Computed values

crystal; space group; system; method; remark; result
Y2S3; Pnma; La on Y's site, site 4c at 0.19 0.25 0.5, in the growth that favours it most; r²SCAN with HSE06 band edges; further charges may be stable; E_form (EF at midgap) 0.39 eV
La0.125Sc0.875VO4; I41/amd; random alloy; r2SCAN; -; formation energy -3.1 eV/atom
SrZnF4; I41/a; interstitial F; r²SCAN with HSE06 band edges; further charges may be stable; emission FWHM at room temperature for electron capture in charge state 0 0.86 eV
CaRu2Al10; Cmcm; (111) surface, ending in half a plane of Ru over Al; r2SCAN; -; shift of the outer Ru atoms toward the vacuum, relative to the slab midplane -0.24 angstrom
orthorhombic Ag₂CuF₄; No. 65; (201)-oriented surface, F-terminated, with Ag₂CuF₂ beneath; r2SCAN; -; shift of the outer F atoms toward the vacuum, relative to the slab midplane -0.14 angstrom
BaTb2S4; Pnma; (001) surface, ending in S over BaS, from the bulk band edges; r²SCAN+rVV10; 4f levels left out; electron affinity 3.8 eV
tetragonal Sc₁₁Si₁₀; No. 139; (110)-oriented surface, Sc₄Si₈-terminated, with Si beneath; r2SCAN; -; electron work function 4.1 eV
triclinic CaO₅Si₂; -; (011)-oriented surface, Si-terminated, with O beneath; r2SCAN; -; "occupied surface-state energy relative to the VBM 1.33 eV; depth of empty surface states below the conduction band minimum 0.22 eV; isotropic surface stress f (tensile positive) -2.9 N/m"
Ruddlesden–Popper Ba₃O₇Zr₂; -; substitutional Nb impurity at the Zr site; HSE06; further charges may be stable; "(+/0) thermodynamic transition level above the valence band edge 3.77 eV; (+/0) thermodynamic transition level below the conduction band edge 0.91 eV; (0/-) thermodynamic transition level above the valence band edge 4.51 eV; (0/-) thermodynamic transition level below the conduction band edge 0.17 eV"
CaFeₓMg₁₋ₓSi₂O₆ (x = 0.5); No. 15; random solid solution; r²SCAN+U; -; "mixing enthalpy ΔH_mix 0.7 meV per atom; regular-solution interaction parameter 0.028 eV per shared site; density ρ 3.46 g/cm3; unit-cell volume increase over the Vegard value 0.0 %"
3R-molybdenum(IV) selenide; No. 160; neutral Mo vacancy, under molybdenum-rich conditions; r²SCAN+rVV10; -; "formation energy before relaxation 6.19 eV; net moment change 0.0 Bohr magnetons"
beta-Ga2O3; C2/m; Al on Ga's site next to F on O's site; HSE06; -; M_tot (q = +1) 0 Bohr magnetons